Calculated properties

## HfC (hafnium carbide) (Fm3̄m, no. 225), Pd diffusion by exchange with a vacancy, replacing hafnium, with a hafnium-site vacancy as its partner
RPBE on r2SCAN geometries results
remark: not checked against measurements
vacancy–solute binding energy, positive for attraction: 2.21 eV